r2SCAN+rVV10+SOC gives NaLaOsH$_6$ (sodium lanthanum osmium hydride) (F$\bar{4}$3m) a volume of 11 Å³/atom.
r2SCAN predicts that MoGeAs (P3$_2$12) has a formation energy of 0.1 eV/atom.
HSE06 gives Sn2Ge3S2Te3 (Cm) (+1% uniaxial strain along [100], other dimensions held) a calculated band gap of 0.8 eV.
r2SCAN predicts that CaCuO2 (P4/mmm) (+1.6% biaxial strain in the (110) plane) has a volume of 12 Å³/atom.